{"formula": "orthorhombic Nb₂MgSe₄", "sg": "Pnnm, no. 58", "case": "no spin", "xc": "r²SCAN+rVV10", "heat of formation [eV atom⁻¹]": -1.16}
{"formula": "monoclinic WAl₂O₅", "sg": "C2/m, no. 12", "xc": "r²SCAN", "magnetic moment per atom [μ_B/atom]": 0.00}
{"formula": "orthorhombic NbOsO₄", "sg": "Pnc2, no. 30", "xc": "r²SCAN", "calculated minimum direct energy gap [eV]": 0.41}
{"formula": "ScWRu2", "sg": "Fm-3m", "xc": "GGA-PBEsol", "calculated band-gap energy [eV]": 0.00}
{"formula": "tetragonal MoVNaKO₆", "sg": "P4/nmm, no. 129", "xc": "r²SCAN", "bulk modulus [GPa]": 116}
{"formula": "rhombohedral InAgSe₂", "sg": "R3̄m, no. 166", "xc": "r²SCAN+rVV10", "bulk modulus [GPa]": 72, "measured": "InAgSe2 (chalcopyrite, I-42d): bulk modulus 42 GPa"}
{"formula": "tetragonal SnInAu₂ScTh", "sg": "I4̄, no. 82", "xc": "HSE", "calculated band-gap energy [eV]": 0.24}
{"formula": "β-Li₃Sb", "xc": "HSE", "calculated band-gap energy [eV]": 1.19, "measured": "band gap 1.25 eV (β)"}
{"formula": "KNaTiF6", "sg": "P63mc", "xc": "r²SCAN", "cell volume per atom [Å3/atom]": 17.2}
{"formula": "orthorhombic InSrSbO₅", "sg": "P2₁2₁2₁, no. 19", "case": "no spin", "xc": "r²SCAN", "cell volume per atom [Å3/atom]": 13.1}
{"formula": "rhombohedral RuCrFe₂O₆", "sg": "R3, no. 146", "xc": "r²SCAN+U", "heat of formation [eV atom⁻¹]": -1.66}
{"formula": "tetragonal BaB₂C₂", "sg": "I4/mcm, no. 140", "xc": "a learned potential, on a structure that the potential relaxed and DFT didn't", "V_MLIP (MLIP-relaxed geometry, not DFT-relaxed) [Å3/atom]": 13.09, "E_f (MLIP energy and geometry, not DFT-relaxed) [eV atom⁻¹]": -0.321, "MLIP energy above competing phases (MLIP-relaxed structure, no DFT relaxation) [meV atom⁻¹]": 9}
{"formula": "monoclinic VCaO₃", "sg": "P2₁/m, no. 11", "xc": "r²SCAN", "cell volume per atom [Å3/atom]": 14.6}
{"formula": "trigonal Sn₆ZnTi", "sg": "P3̄, no. 147", "xc": "r²SCAN", "remark": "the magnetic order is undecided", "magnetic moment per atom [μ_B/atom]": 0.13}
{"formula": "orthorhombic Fe₃VScLu", "sg": "Cmc2₁, no. 36", "xc": "r²SCAN", "maximum on-site magnetic moment [Bohr magnetons]": 2.56, "μ_0M_s [T]": 0.34, "spin polarization ratio at the Fermi energy (absolute value) [%]": 14}
{"formula": "trigonal In₂BiYO₆", "sg": "P3, no. 143", "xc": "r²SCAN+rVV10", "cell volume per atom [Å3/atom]": 14.4}
{"formula": "Y3TiPd4Sb4", "sg": "P-43m", "case": "double counting: fixed, bands: pbesol, kelvin: 600", "xc": "PBEsol+DMFT at 600 K with a fixed double counting, paramagnetic", "gap in the paramagnetic DMFT spectral function [eV]": 0.0, "correlation-induced mass enhancement calculated with DMFT": 1.27, "DMFT-calculated electronic heat capacity coefficient per f.u. [mJ/(mol K²)]": 21.3, "largest long-lived local moment along one axis in paramagnetic DMFT [Bohr magnetons]": 0.62, "max. local √⟨m_z²⟩ (DMFT) [Bohr magnetons]": 1.68}
{"formula": "AlCr7O12", "sg": "R3", "xc": "the RPA on the spins' coupling (on r²SCAN+U's orbitals)", "RPA energy gain of ferromagnetic over antiparallel alignment [meV per magnetic atom]": -49}
{"formula": "orthorhombic PtCaOF₂", "sg": "Pmm2, no. 25", "xc": "PET-OMat, harmonic, on a structure that the potential relaxed and DFT didn't", "lowest Γ-point optical phonon frequency from a machine-learned potential (negative if imaginary) [cm⁻¹]": 21, "highest Γ-point phonon frequency without LO-TO splitting (machine-learning potential) [cm⁻¹]": 675, "MLIP-predicted frequency of the softest cell-doubling mode (negative for an unstable mode) [cm⁻¹]": 8, "imaginary soft-mode frequency from an ML potential (most negative value, 0 if none) [cm⁻¹]": 0, "MLIP maximum phonon frequency [cm⁻¹]": 684, "first moment of the normalised phonon DOS from a machine-learned potential [cm⁻¹]": 269}
{"formula": "KCN", "sg": "C2", "xc": "r²SCAN", "magnetic moment per atom [μ_B/atom]": 0.00}
{"formula": "triclinic Zn₂GeO₃", "sg": "P1̄, no. 2", "xc": "r²SCAN", "heat of formation [eV atom⁻¹]": -1.52}
{"formula": "orthorhombic ZrYLiON₂", "sg": "Imm2, no. 44", "xc": "r²SCAN+rVV10", "density [g/cm³]": 5.05, "ΔE vs. competing phases [meV atom⁻¹]": 48, "cohesive energy Ec [eV atom⁻¹]": 6.31}
{"formula": "TaFe2As3", "sg": "P-6m2", "xc": "r²SCAN+rVV10", "density [g/cm³]": 8.70, "cohesive energy Ec [eV atom⁻¹]": 4.59, "DOS at EF [per eV per atom]": 0.54}
{"formula": "rhombohedral Mn₂GeWO₆", "sg": "R3, no. 146", "xc": "r²SCAN+U", "heat of formation [eV atom⁻¹]": -1.93}
{"formula": "Pb2PoS", "sg": "R-3m", "xc": "r²SCAN", "bulk modulus [GPa]": 47}
{"formula": "triclinic AlSeF₇", "sg": "P1, no. 1", "case": "no spin", "xc": "r²SCAN", "density [g/cm³]": 3.35, "cohesive energy Ec [eV atom⁻¹]": 4.03}
{"formula": "monoclinic BeNi₂Si", "sg": "P2₁, no. 4", "xc": "r²SCAN", "magnetic moment per atom [μ_B/atom]": 0.00}
{"formula": "Y3ScO6", "sg": "R-3", "xc": "diffusion Monte Carlo on cohesion (with LDA's fixed nodes, against r²SCAN)", "DMC correction to the cohesive energy [eV atom⁻¹]": 0.14}
{"formula": "monoclinic Sc₂SrO₂", "sg": "P2₁, no. 4", "xc": "r²SCAN", "heat of formation [eV atom⁻¹]": -2.52}
{"formula": "TaWC2", "sg": "R-3m", "xc": "r²SCAN", "magnetic moment per atom [μ_B/atom]": 0.00}
{"formula": "Ti6N", "sg": "P-31c", "xc": "r²SCAN", "bulk modulus [GPa]": 140}
{"formula": "orthorhombic Mn₃BaSe₄", "sg": "Ama2, no. 40", "xc": "r²SCAN", "density [g/cm³]": 4.61, "ΔE vs. competing phases [meV atom⁻¹]": 29, "cohesive energy Ec [eV atom⁻¹]": 4.01}